Simulation summary

At the PBEsol level, F_O in cuprite red copper oxide (1 in 8) shows an energy of substitution of 1.41 eV.

According to WC, FeSi-type cobalt monosilicide (001) (11.0 Å film) (remark: doubtful: it includes the strain energy of another functional's geometry) has a specific surface energy of 2.38 J/m^2.